Computed values

formula & space group & case & method & remark & result \\
\hline
Zr(NMe2)4 adsorbed on TiN(111), with a full layer of O in the places of the next N, and H on one O in three & - & coverage 0.62 per nm², intact & r²SCAN+rVV10 & an idealized termination; at best metastable, as a reacted form is lower in r2SCAN+rVV10 & shortest nonbonded distance from H of the adsorbed species to Ti of the substrate surface 3.23 angstrom; largest-magnitude change in Zr-N bond length on adsorption (signed) 0.019 angstrom; largest-magnitude change in C-H bond length on adsorption (signed) 0.011 angstrom \\
Fe + Pt system (two neutral atoms in free space) & - & lowest electronic state found, relative to the separate atoms & scalar-relativistic Hartree-Fock & not checked against measurements; lacks spin-orbit coupling, which matters here & energy relative to the separated atoms at R = 1 Å 150.6 eV; energy relative to the separated atoms at R = 1.1 Å 94.41 eV; energy relative to the separated atoms at R = 1.2 Å 60.94 eV; energy relative to the separated atoms at R = 1.3 Å 40.34 eV; energy relative to the separated atoms at R = 1.4 Å 26.46 eV; energy relative to the separated atoms at R = 1.5 Å 17.44 eV \\
amorphous 4:2:3 indium-gallium-zinc oxide & - & O atom (neighbours In at 2.05 Å (which has 4 O), In at 2.07 Å (6 O), In at 2.10 Å (5 O); 2.6 Å from the defect) at an O vacancy (charge 0; the missing O was bonded to 1 In, 1 Ga and 1 Zn; nearest metals Ga at 1.5 Å, Zn at 1.6 Å, In at 2.1 Å, In at 3.2 Å and In at 3.4 Å), 1 eV broadening, energy scale calibrated to ZnO's measured peak & r²SCAN with half a core hole & such values missed their lab check; a learned potential made the glass & photon energy at which the O K-edge absorption cross section first reaches 0.25 Mb 530.98 eV; absorption-weighted mean photon energy ⟨E⟩ at the O K edge from 528 to 548 eV 538.47 eV; oxygen K-edge absorption peak energy (1st of 4 peaks) 532.7 eV; O K-edge photoabsorption peak location (no. 2 of 4) 535.5 eV; O K-edge photoabsorption peak location (no. 3 of 4) 537.8 eV; energy position of peak 4 of 4 in the O K-edge X-ray absorption near-edge structure 546.9 eV \\
dissociation of H from adsorbed AlH$_{2}$(N(CH$_{3}$)$_{2}$), leaving AlH(N(CH$_{3}$)$_{2}$)* with H* also adsorbed, at Mo(110) & - & - & harmonic transition-state theory on RPBE//rev-vdW-DF2 & a bond is so stretched that an adsorbate may be little more than its pieces & 300 °C reverse rate constant per site at unit coverages, log10(k/s⁻¹) 10.4 \\
the coincidence interface of Si-terminated CoSi2(111) with Al-terminated α-Al2O3(0001) & - & matched at 7:4 surface cells, rotated by 19.1°, Al2O3 strained by 4.5% and 4.5% & r²SCAN+rVV10 & the same calculation in r2SCAN missed its lab check; an idealized interface; the partner is strained, as a thick film wouldn't be; a thicker oxide gives another form and work of separation & work of separation with each face keeping its interfacial atoms 1.20 J m⁻² \\
gas-phase reaction PH2Br → PH + HBr & - & - & transition-state theory on ωB97M-V & not checked against measurements; the products need a change of spin & base-10 logarithm of the high-pressure limiting rate constant (in s⁻¹) at 200 °C -18.1; base-10 logarithm of the high-pressure limiting rate constant (in s⁻¹) at 300 °C -12.4; base-10 logarithm of the high-pressure limiting rate constant (in s⁻¹) at 400 °C -8.4 \\
zincblende boron phosphide & F$\bar{4}$3m, cubic & interstitial Ni atom, neutral & PBEsol & - & isotropic on-site force constant of Ni 6.9 eV/Å² \\
the reaction SiI3CH2CHCH2* → SiI2CH2CHCH2* + I* on Si-terminated NiSi2(111) & - & - & harmonic transition-state theory on RPBE//rev-vdW-DF2 & the reactant is unbound in this method, so this means little & log10 of the forward rate constant in s⁻¹ at 200 °C 5.4; log10 of the forward rate constant in s⁻¹ at 300 °C 6.7; log10 of the forward rate constant in s⁻¹ at 400 °C 7.6 \\
gas-phase dissociation ZnCl(NEtMe)⁻ → Zn(NEtMe) + Cl⁻ & - & - & ωB97M-V//ωB97X-D3(BJ) & not checked against measurements & E$_{diss}$ at 0 K 1.57 eV \\
amorphous Al2O3 with 7.2 OH per nm² & - & surface O atom (bonded to H and 2 Al; 2.4 Å below the surface's top heavy atom; one of 3 alike) & r²SCAN on r²SCAN+rVV10 geometries & one small patch, and a learned potential made the glass; the surface is metastable, as it has a lower form & net Bader charge of the oxygen atom in the ground state -1.52 e; O Bader charge (core-hole state, incl. hole charge) -0.93 e; initial-state O 1s CLS range over like atoms (max − min) 0.29 eV \\
fluorinated monoclinic ZrO2(-111), with 18.0 F per nm² & - & etch step *ZrF4 + HF(g) → *ZrF4-F + H (on 1 O) (HF splitting its H-F bond), at a site with one Zr that starts bonded to O at 1.97, O at 1.99, O at 2.24, F at 2.02, F at 2.07, F at 2.16 and F at 2.36 Å, 1.33 nm² cell & r²SCAN+rVV10 & not checked against measurements; the surface is metastable, as it has a lower form & reaction barrier measured from the adsorbed initial state 1.16 eV; transition-state energy relative to the separated reactants 0.37 eV \\
gaseous Hf(MeCp)(NMe2)⁻ & - & doublet, anion of: (dimethylamido)(methylcyclopentadienyl)hafnium & PBE0-D3(BJ)//ωB97X-D3(BJ) & - & electronic energy of the quartet relative to the doublet 0.30 eV \\
zinc selenide (ZnSe) & - & interstitial W atom & r²SCAN & the spin is unsure; a lower state may be missing & unpaired electron count at charge +3 3; unpaired electron count at charge +2 2; unpaired electron count at charge +1 1; unpaired electron count at charge 0 0.0; W local moment for q = +3 (PAW sphere) 2.32 Bohr magnetons; W local moment for q = +2 (PAW sphere) 1.56 Bohr magnetons \\
Si$_{0.75}$Ge$_{0.25}$(001)-(2×1) with H background coverage around the reaction site, fully strained to Si (−1.0%) & - & reaction Ge2H6(g) → GeH3* + GeH3* (dissociative adsorption) at the two atoms of one dimer (bare Ge and bare Ge), 2.36 nm² cell & rev-vdW-DF2//r²SCAN+rVV10 & not checked against measurements; one random arrangement of the alloy & E$_{ads}$ before reaction (negative = bound) -0.49 eV; E(product, best site found) − E(separated reactants) -1.90 eV \\
Ru(0001)-(2×2)-O (0.25 ML, hcp sites) & - & bis(ethylcyclopentadienyl)ruthenium adsorbed, 1.01 nm² cell & r²SCAN+rVV10 & not checked against measurements; crowded by its periodic images & energy change on adsorption of the intact molecule (negative if bound) -1.51 eV \\
amorphous 3:1:1 indium-gallium-zinc oxide & - & In atom (neighbours O at 2.11, 2.16, 2.25, 2.26, 2.35 and 2.36 Å; nearest metal In at 3.04 Å; 4.06 Å from the defect) at an O vacancy (charge +1; the missing O was bonded to 3 In; nearest metals In at 2.1 Å, In at 2.1 Å, In at 2.1 Å, Ga at 3.5 Å and In at 3.8 Å) & HSE06 on r²SCAN geometries & not checked against measurements; a learned potential made the glass; this method's Ga and In couplings were 30 to 70% too small in two measured radicals; the isotropic part lacks core polarization; this form is never the stable one in HSE06 & A$_{iso}$(¹¹⁵In) 72.8 MHz; smallest-magnitude principal value of the ¹¹⁵In hyperfine tensor 70.6 MHz; ¹¹⁵In hyperfine interaction along the principal axis of second-strongest coupling 70.8 MHz; principal value of A(¹¹⁵In) with the largest magnitude 77.1 MHz \\
N-transfer step from adsorbed NH$_{2}$N to the Ni(111) surface, NH$_{2}$N* → NH$_{2}$* + N* & - & - & rev-vdW-DF2 & this method missed its lab check & activation energy from the adsorbed reactant 0.85 eV \\
β-Ga2O3 (C2/m) with Ce on 8.33% of the Ga sites (3.2×10²¹ cm⁻³) & - & periodic array of neutral dopants, site beside 6 O, at the undoped r2SCAN lattice, no spin-orbit coupling & HSE06 on r²SCAN geometries & not checked against measurements & electron–dopant coupling strength (RMS matrix element × cell volume, Δk = 0.87 Å⁻¹, 1.74 eV from the CB edge) 33 eV Å³ \\
aniline adsorbed on amorphous InGaZnO4 with 6.9 OH per nm² & - & coverage 0.86 per nm², intact & rev-vdW-DF2//r²SCAN+rVV10 & not checked against measurements; one small patch, and a learned potential made the glass; the surface is metastable, as it has a lower form & adsorption energy, defined as E(adsorbate/surface) − E(surface) − E(free adsorbate) -0.99 eV \\
amorphous Ta2O5 with 4.7 OH per nm² & - & reaction OH* + AcOH → OAc* + H2O (AcOH = acetic acid), 1.27 nm² cell, gas at 10 Pa & transition-state theory on r²SCAN+rVV10 & this method missed its lab check on sticking probabilities; an approximate top, which may be no true saddle; one patch of a glass that a learned potential made; the slab has a lower form; with estimated vibrations & Arrhenius activation energy of the reaction from the adsorbed state at 250 °C 0.32 eV; log10 of the forward prefactor in s⁻¹ at 250 °C, with the adsorbed state as the initial state 12.4; log10(k/s⁻¹) from the adsorbed state at 250 °C 9.3; log k$_{b}$ (base 10, backward reaction, s⁻¹) at 250 °C 12.7; log10 of the probability of reaction per gas-surface collision at 250 °C 0.0 \\
glassy Si$_{4}$O$_{5}$N$_{2}$ & - & one Cl2 molecule & r²SCAN on r²SCAN+rVV10 geometries & not checked against measurements; a learned potential made the glass; for the intact gas, which may also react with the glass & energy of solution at the energetically preferred site (w.r.t. the free gas, negative means bound, median of 5 model cells) 0.35 eV \\
HfSiO4 & I41/amd & interstitial B & G₀W₀@r²SCAN + r²SCAN relaxation energies & a lower state may be missing; the host's gap may be too narrow; not converged with the cell's size; not checked against measurements & transition level (+/−) above E$_{v}$ 5.65 eV \\
decomposition of adsorbed CCN to adsorbed CN and adsorbed atomic carbon on Al-terminated Al$_{3}$Ti(110) & - & - & optB88-vdW//rev-vdW-DF2 & not checked against measurements & reaction energy with each species adsorbed separately 1.19 eV \\
monoclinic (P21/c) ZrO2 with Al on 12.5% of the cation sites, Si on 6.25% of the cation sites and compensating vacancies on 3.12% of the O sites & - & stress-free, one quasi-random Zr26Al4Si2O62 cell & PBEsol & not checked against measurements & smallest pseudocubic lattice constant 5.090 angstrom; intermediate-length cell edge in the pseudocubic setting 5.103 angstrom; longest pseudocubic lattice parameter 5.277 angstrom \\